r²SCAN gives YWB3 (P21/m) a lightness (L*) of 74, a colour parameter a* of 1, a b* of 2 and a chroma C* of 2.

r²SCAN gives Mg4Ag3Au2 (C2/m) a lightness (L*) of 90, a colour parameter a* of 1, a b* of 1 and a chroma C* of 1.

r²SCAN gives AgAu4Zn15 (P4/mmm) a lightness (L*) of 93, a colour parameter a* of 0.00, a b* of 3 and a chroma C* of 3.

r²SCAN gives Hf3Ru3SiP2 (P-62m) a lightness (L*) of 78, a colour parameter a* of -3, a b* of 3 and a chroma C* of 4.

r²SCAN gives Ni8ZnGe2 (Immm) a lightness (L*) of 82, a colour parameter a* of 0.00, a b* of 10 and a chroma C* of 10.

r²SCAN predicts that YNiIn (P-62m) has a lightness (L*) of 78, a colour parameter a* of -4, a b* of 3 and a chroma C* of 5.

r²SCAN gives Mg3Pt7 (C2/m) a lightness (L*) of 82, a colour parameter a* of 1, a b* of 1 and a chroma C* of 1.

r²SCAN predicts that YMoB3 (P21/m) has a lightness (L*) of 75, a colour parameter a* of -2, a b* of 6 and a chroma C* of 6.

r²SCAN predicts that La2Rh3IrGa4 (P-4m2) has a lightness (L*) of 79, a colour parameter a* of -3, a b* of 1 and a chroma C* of 3.

r²SCAN gives Sc5Mg2Rh2Ga (P4/mbm) a lightness (L*) of 76, a colour parameter a* of 1, a b* of 4 and a chroma C* of 4.

r²SCAN predicts that CaYCu4 (Imm2) has a lightness (L*) of 83, a colour parameter a* of 2, a b* of 9 and a chroma C* of 9.

r²SCAN predicts that CaPd4Si4 (P42/nmc) has a lightness (L*) of 79, a colour parameter a* of -2, a b* of 3 and a chroma C* of 4.